Calculated properties

Formula	Space group	Functional	Remark	Result
TiPt<sub>5</sub>P	P4/mmm	PET-OMat-S (machine-learned potential)	-	frequency of the lowest Γ-point optical mode (negative values denote imaginary frequencies) 72.81 1/cm
KHBr<sub>2</sub>	I4/mcm	MACE-MPA-0 (machine-learned potential)	-	frequency of the lowest Γ-point optical mode (negative values denote imaginary frequencies) 31.77 1/cm
MnFe<sub>5</sub>Cd<sub>4</sub>	P4/mmm	DFT-PBEsol	doubtful	frequency of the lowest Γ-point optical mode (negative values denote imaginary frequencies) 47.40 1/cm
CsPdO<sub>6</sub>Br	P312	DFT-PBEsol	-	frequency of the lowest Γ-point optical mode (negative values denote imaginary frequencies) 53.46 1/cm; one-third of the trace of the high-frequency dielectric tensor 5.070; static refractive index n(0) averaged over directions 2.252
Rb<sub>2</sub>TiH<sub>5</sub>	P4/mmm	SevenNet-l3i5 (machine-learned potential)	-	frequency of the lowest Γ-point optical mode (negative values denote imaginary frequencies) -362.5 1/cm
CdPb<sub>4</sub>SeTe<sub>4</sub>	Imm2	SG4	-	frequency of the lowest Γ-point optical mode (negative values denote imaginary frequencies) 19.16 1/cm
NbIr2	P6/mmm	BLYP	-	frequency of the lowest Γ-point optical mode (negative values denote imaginary frequencies) 102.8 1/cm
Mg<sub>2</sub>La<sub>2</sub>Pt<sub>3</sub>	R-3m	PET-OMat-S (machine-learned potential)	-	frequency of the lowest Γ-point optical mode (negative values denote imaginary frequencies) 40.22 1/cm
NiAuAl<sub>4</sub>	P3m1	EAM (force field)	doubtful: it relaxed to a cell whose proportions differ from the given one's by over 8%	frequency of the lowest Γ-point optical mode (negative values denote imaginary frequencies) 37.66 1/cm
Ag<sub>3</sub>VF<sub>7</sub>	Cm	PET-OMat-S (machine-learned potential)	-	frequency of the lowest Γ-point optical mode (negative values denote imaginary frequencies) -83.49 1/cm
SnAg<sub>2</sub>SbBi<sub>2</sub>	Cm	DFT (r2SCAN)	-	frequency of the lowest Γ-point optical mode (negative values denote imaginary frequencies) 33.48 1/cm
ZrNi<sub>8</sub>	I4/mmm	PET-OMat-S (machine-learned potential)	-	frequency of the lowest Γ-point optical mode (negative values denote imaginary frequencies) 139.8 1/cm
Na5CuO2Te	P4/mmm	DFT-PBEsol	-	frequency of the lowest Γ-point optical mode (negative values denote imaginary frequencies) 92.05 1/cm
CrPd<sub>2</sub>Cu<sub>6</sub>	C2/m	MACE-MPA-0 (machine-learned potential)	-	frequency of the lowest Γ-point optical mode (negative values denote imaginary frequencies) 108.9 1/cm
Ti<sub>5</sub>Ru<sub>6</sub>Al	Immm	DFT-PBEsol	-	frequency of the lowest Γ-point optical mode (negative values denote imaginary frequencies) 140.1 1/cm
Au<sub>2</sub>In<sub>2</sub>SnSb	R3m	DFT-PBEsol	-	frequency of the lowest Γ-point optical mode (negative values denote imaginary frequencies) 32.02 1/cm